clean Mo(110) surface, reaction [O]* + Ru(tmm)(CO)3 → [O]Ru(tmm)(CO)2* + CO (Ru(tmm)(CO)3 = tricarbonyl(trimethylenemethane)ruthenium) at a full inhibitor layer of acetic acid (bound by AcOH → C2H3O* + O* + ½ H2; 3.9 per nm²), less one molecule per cell,, A = 1.54 nm², P = 10 Pa
functional: transition-state theory on optB88-vdW//r²SCAN+rVV10
remark: not checked against measurements; from a constrained structure, not a true saddle; the product can fall back, so it assumes a further step that takes 1 s; the top may be a constrained point on the way into the layer; with estimated vibrations
lg(r_net / s⁻¹) per site, competing pathways excluded, T = 150 °C: -2.3
lg(r_net / s⁻¹) per site, competing pathways excluded, T = 250 °C: -4.7
lg(r_net / s⁻¹) per site, competing pathways excluded, T = 350 °C: -4.2

clean W(110) surface, reaction Ru(EtCp)2 → C14H17Ru* + H* (by C-H scission; Ru(EtCp)2 = bis(ethylcyclopentadienyl)ruthenium) at a full inhibitor layer of aniline (bound by aniline → C6H6N* + ½ H2; 2.7 per nm²), less one molecule per cell,, A = 1.48 nm², P = 10 Pa
functional: transition-state theory on r²SCAN+rVV10
remark: not checked against measurements; a higher saddle may lie on the way; a spectator ligand has slipped on or left its metal; an unconfirmed saddle; assumes that the H is carried off; with estimated vibrations
lg(r_net / s⁻¹) per site, competing pathways excluded, T = 150 °C: 4.1
lg(r_net / s⁻¹) per site, competing pathways excluded, T = 250 °C: 3.5
lg(r_net / s⁻¹) per site, competing pathways excluded, T = 350 °C: 2.8